Task: estimate the RPBE result for interstitial Si in LaSi2 in I41/amd (remark: the same calculation in r2SCAN missed its lab check on diffusion in compounds; a lower path may exist).
Answer: migration barrier counted from the lowest metastable state on its path (in the basal plane) -0.01 eV and migration barrier counted from the lowest metastable state on its path (along c) 0.15 eV